Calculated properties

1. Mg7In (space group Fm-3m), Pb substituting for In, 1 in 8: GGA-PBEsol DOS near EF (about ±0.4 eV) 0.418 states/eV per atom
2. Rh5Ga2Ge (space group Pbam), neutral Ga vacancy, 32-atom cell: GGA-PBEsol DOS near EF (about ±0.4 eV) 0.681 states/eV per atom
3. Pd5In6 (space group C2/m), neutral In vacancy (12-fold site), 33-atom cell: HSE DOS near EF (about ±0.4 eV) 0.307 states/eV per atom
4. Co5 Fe6 Ni1 (space group P-3m1): PBEsol+SOC DOS near EF (about ±0.4 eV) 0.971 states/eV per atom, maximum local spin moment 2.699 μB, maximum absolute m_orb over all atomic sites 0.068 μB